Q: What does r²SCAN+rVV10 give for C15H13Cl2N3O5 (Cc)?
A: The ΔE(VB1–VB2) is 0.00 eV.

Q: What does r²SCAN+rVV10 give for monoclinic Rb2SmYTe4 (P2/m)?
A: The ΔE(VB1–VB2) is 0.00 eV.

Task: estimate the r2SCAN result for orthorhombic BiAlO3 (Pcca).
Answer: ΔE(VB1–VB2) 0.20 eV

Task: estimate the r2SCAN result for rhombohedral K2BaP2O7 (R32).
Answer: ΔE(VB1–VB2) 0.01 eV